Simulation summary

1. scandium tin fluoride ScSnF₅ [Immm]: r2SCAN+SOC spin splitting ΔEVB 0.00 meV, spin-splitting coefficient αVB 0.00 eV Å, conduction-electron spin splitting 0.00 meV, linear spin-splitting coefficient of the conduction band 0.00 eV Å
2. CaPd(PO₄)₂ [P3̄]: r2SCAN+SOC spin splitting ΔEVB 0.00 meV, spin-splitting coefficient αVB 0.00 eV Å, conduction-electron spin splitting 0.00 meV, linear spin-splitting coefficient of the conduction band 0.00 eV Å
3. Sr7Br2Cl12 [P-6]: r2SCAN+SOC spin splitting ΔEVB 0.00 meV, conduction-electron spin splitting 0.00 meV
4. NH₄CaBr₃ [P2₁]: r2SCAN+SOC spin splitting ΔEVB 0.00 meV, conduction-electron spin splitting 0.00 meV
5. NH₄InBr₄ [I4₁/a]: r2SCAN+SOC spin splitting ΔEVB 0.00 meV, spin-splitting coefficient αVB 0.00 eV Å, conduction-electron spin splitting 0.00 meV, linear spin-splitting coefficient of the conduction band 0.00 eV Å
6. LiMoO₂(AsO₄) [Pna2₁]: r2SCAN+SOC spin splitting ΔEVB 0.00 meV, conduction-electron spin splitting 3 meV
7. Ra2Ca2P2O [I4/mmm]: r2SCAN+SOC spin splitting ΔEVB 0.00 meV, spin-splitting coefficient αVB 0.00 eV Å, conduction-electron spin splitting 0.00 meV, linear spin-splitting coefficient of the conduction band 0.00 eV Å
8. C17H17NO3 [P21/m]: r2SCAN+SOC spin splitting ΔEVB 0.00 meV, spin-splitting coefficient αVB 0.00 eV Å, conduction-electron spin splitting 0.00 meV, linear spin-splitting coefficient of the conduction band 0.00 eV Å
9. LiHI₃ [P1̄]: r2SCAN+SOC spin splitting ΔEVB 0.00 meV, spin-splitting coefficient αVB 0.00 eV Å, conduction-electron spin splitting 0.00 meV, linear spin-splitting coefficient of the conduction band 0.00 eV Å
10. MgCdI4 [R-3m]: r2SCAN+SOC spin splitting ΔEVB 0.00 meV, spin-splitting coefficient αVB 0.00 eV Å, conduction-electron spin splitting 0.00 meV, linear spin-splitting coefficient of the conduction band 0.00 eV Å
11. BaLaMgNbO6 [F-43m]: r2SCAN+SOC spin splitting ΔEVB 0.00 meV, conduction-electron spin splitting 0.00 meV, linear spin-splitting coefficient of the conduction band 0.06 eV Å
12. potassium magnesium oxide K₂Mg₃O₄ [C2/c]: r2SCAN+SOC spin splitting ΔEVB 0.00 meV, spin-splitting coefficient αVB 0.00 eV Å, conduction-electron spin splitting 0.00 meV, linear spin-splitting coefficient of the conduction band 0.00 eV Å
13. PbBiIO₆ [P312]: r2SCAN+SOC spin splitting ΔEVB 0.00 meV, conduction-electron spin splitting 380 meV
14. K2NaRhCl6 [P-3m1]: r2SCAN+SOC spin splitting ΔEVB 0.00 meV, spin-splitting coefficient αVB 0.00 eV Å, conduction-electron spin splitting 0.00 meV, linear spin-splitting coefficient of the conduction band 0.00 eV Å
15. Li₃PSe₄ [P4̄3m]: r2SCAN+SOC spin splitting ΔEVB 0.00 meV, spin-splitting coefficient αVB 0.06 eV Å, conduction-electron spin splitting 0.00 meV
16. thallium bismuth chloride Tl₃BiCl₆ [P4₂/m]: r2SCAN+SOC spin splitting ΔEVB 0.00 meV, spin-splitting coefficient αVB 0.00 eV Å, conduction-electron spin splitting 0.00 meV, linear spin-splitting coefficient of the conduction band 0.00 eV Å